According to HSE06, B3HgLiO6 (#4) has a high-frequency relative permittivity of 2.64, a lowest zone-center optical phonon frequency of 22 cm-1 and a highest zone-centre vibrational frequency including the LO shift of 1591 cm-1. At the HSE06 level, BrOTm (#166) (remark: 4f levels left out) shows a theoretical band gap of 4.96 eV.